{"compound": "Cu₂HgSnSe₃S", "space_group": "Cm", "system": "holes", "method": "r²SCAN + SOC", "remark": "The undoped crystal's own electrons and holes change the coefficient by 10 μV/K or more up to 10¹⁹ per cm³ at 300 K, up to 10²⁰ at 600 K and up to 10²⁰ at 900 K, and the second set's often at heavier doping and lower temperature too. Those values, of which some even have their sign reversed, hang on the gap, and on giving electrons and holes the same relaxation time. r2SCAN can close a real gap. HSE06 gives these bands a gap of 0.40 eV", "Seebeck coefficient at 600 K and a carrier concentration of 1e+18 cm⁻³ [μV/K]": -48, "Seebeck coefficient at 600 K and a carrier concentration of 1e+19 cm⁻³ [μV/K]": -2, "Seebeck coefficient at 600 K and a carrier concentration of 1e+20 cm⁻³ [μV/K]": 209, "Seebeck coefficient at 600 K and a carrier concentration of 1e+21 cm⁻³ [μV/K]": 115}
{"compound": "K₂TiHF₇", "space_group": "P2₁/m", "system": "electron carriers", "method": "r²SCAN + SOC", "remark": "The electrons are so heavy that they may hop rather than move in bands, which the calculation assumes", "Seebeck coefficient at 600 K and a carrier concentration of 1e+18 cm⁻³ [μV/K]": -925, "Seebeck coefficient at 600 K and a carrier concentration of 1e+19 cm⁻³ [μV/K]": -727, "Seebeck coefficient at 600 K and a carrier concentration of 1e+20 cm⁻³ [μV/K]": -528, "Seebeck coefficient at 600 K and a carrier concentration of 1e+21 cm⁻³ [μV/K]": -329}